First-principles data

ordered SrTe0.25Se0.75 (space group P4/mmm) by r2SCAN-L (remark: doubtful: it includes the strain energy of another functional's geometry) -> E_f -2.16 eV atom⁻¹
CaPtO3 (space group P6_3mc) by r2SCAN+rVV10 -> E_f -1.59 eV atom⁻¹
Zr6C2O (space group P42/mnm) by GGA-PBEsol -> E_f -1.10 eV atom⁻¹
Au2Ga (space group Fm-3m) by HSE -> E_f -0.08 eV atom⁻¹
BaFeMnP2 (space group I-4m2) by MACE-MPA-0 (machine-learned potential) -> E_f -0.80 eV atom⁻¹
Ga4CO4 (space group Cmc2_1) by TPSS -> E_f -1.41 eV atom⁻¹
V6C3B (space group R3) by SCAN (remark: doubtful: it includes the strain energy of another functional's geometry) -> E_f -0.51 eV atom⁻¹
NiPbCl6 (space group R-3) by r²SCAN -> E_f -0.80 eV atom⁻¹
Bi3SbS3 (space group P2_1/m) by r²SCAN -> E_f -0.22 eV atom⁻¹
ordered BeSn0.5Ge0.5As2 (space group I-4) by MACE-MPA-0 (machine-learned potential) -> E_f -0.17 eV atom⁻¹
Au2Pt7 (space group P-31m) by MACE-MPA-0 (machine-learned potential) -> E_f 0.04 eV atom⁻¹
LuCuO2 (space group P6_3/mmc) by MACE-MPA-0 (machine-learned potential) -> E_f -2.59 eV atom⁻¹
Re4Fe2PdNi3 (space group P4mm) by GGA-PBEsol -> E_f 0.15 eV atom⁻¹
Ca2Cu3Zn (space group R-3m) by LDA (remark: doubtful: it includes the strain energy of another functional's geometry) -> E_f -0.14 eV atom⁻¹
Ag2Ga3Sn (space group C2/m) by GGA-PBEsol -> E_f 0.04 eV atom⁻¹
Fe4Co4SiGe3 (space group P-1) by PET-OMat-S (machine-learned potential) -> E_f -0.19 eV atom⁻¹
Sr3Fe2CuO8 (space group Pmmm) by r²SCAN -> E_f -2.20 eV atom⁻¹
Ge3Si8C (space group P3m1) by GGA-PBEsol -> E_f 0.21 eV atom⁻¹
Cd3Mg3Se2Te4 (space group Cm) by SevenNet-l3i5 (machine-learned potential) -> E_f -0.74 eV atom⁻¹
TiNb11 (space group Immm) by MACE-MPA-0 (machine-learned potential) -> E_f 0.00 eV atom⁻¹
Nb2MoS6, two-dimensional (2D) nanosheet by MACE-MPA-0 (machine-learned potential) -> E_f -0.97 eV atom⁻¹
Pb4CaTe5 (space group R-3m) by SevenNet-l3i5 (machine-learned potential) -> E_f -0.66 eV atom⁻¹
BaAg2AlTe4 (space group I-42m) by LDA (remark: doubtful: it includes the strain energy of another functional's geometry) -> E_f -0.53 eV atom⁻¹
V4MoGe3 (space group I4/mcm) by GGA-PBEsol -> E_f -0.38 eV atom⁻¹
TaFeGa5 (space group P4/mmm) by revTPSS (remark: doubtful: it includes the strain energy of another functional's geometry) -> E_f -0.18 eV atom⁻¹
PdAg5 (space group Cmmm) by PET-OMat-S (machine-learned potential) -> E_f -0.05 eV atom⁻¹
CdTaNi2 (space group P4/mmm) by r2SCAN+rVV10 -> E_f -0.12 eV atom⁻¹
MoGa (space group R-3m) by r²SCAN -> E_f 0.08 eV atom⁻¹
PbMgSe2 (space group Pmc2_1) by r²SCAN -> E_f -0.97 eV atom⁻¹
LaEuAg2Cu2Ge4 (space group C222) by HSE (remark: doubtful: it includes the strain energy of another functional's geometry) -> E_f -0.45 eV atom⁻¹
Y3Co7Au2 (space group R-3m) by r2SCAN+rVV10 (remark: doubtful: it includes the strain energy of another functional's geometry) -> E_f -0.19 eV atom⁻¹
Au2RuBr6 (space group R-3) by revTPSS (remark: doubtful: it includes the strain energy of another functional's geometry) -> E_f -0.08 eV atom⁻¹